DFT results

Task: estimate the r²SCAN+rVV10 result for Fm-3m CoSi2(111) on Pmn21 Ag3PSe4(110).
Answer: d_min (film–substrate) 2.29 Å and interface dipole 0.0546 eV

Task: estimate the r²SCAN+rVV10 with HSE06 band edges result for a δ-ZnCl2(100)/orthorhombic GeSe(100) heterostructure.
Answer: band offset VBM(ZnCl2) − VBM(GeSe) -2.36 eV and band offset CBM(ZnCl2) − CBM(GeSe) 1.88 eV

Task: estimate the r²SCAN+rVV10 result for the monoclinic PrNbO4(110)/cubic Ge(111) interface, fit 2.
Answer: W_sep 1.01 J/m², d_min (film–substrate) 1.86 Å and interface dipole -1.64 eV

Q: What does HSE06 with spin–orbit coupling give for the junction between InxAl1−xAs (x = 0.6875) and AlxGa1−xAs (x = 0.1875), pseudomorphic on In0.75Ga0.25P(001)?
A: The band offset CBM(Al0.1875Ga0.8125As) − CBM(In0.6875Al0.3125As) is 0.197 eV, the band offset VBM(In0.6875Al0.3125As) − VBM(Al0.1875Ga0.8125As) is 0.00929 eV, the theoretical band gap E_g of In0.6875Al0.3125As is 1.03 eV and the theoretical band gap E_g of Al0.1875Ga0.8125As is 1.24 eV.